DFT results

[r2SCAN+rVV10] bare TiN(100), surface N atom (bonded to 5 Ti, and to Si of the adsorbate; level with the adsorbate-free surface's top heavy atom) beside intact adsorbed SiH2, coverage 0.86 per nm²: N-Ti bond length (min) = 2.14 Å, distance from N to its farthest bonded Ti neighbor = 2.22 Å, N(surface)-Si(adsorbate) bond distance = 1.81 Å